Simulation summary

At the WC level, CuBSeS in P-4, #81 (remark: doubtful: it includes the strain energy of another functional's geometry) shows a formation energy of -0.26 eV/atom.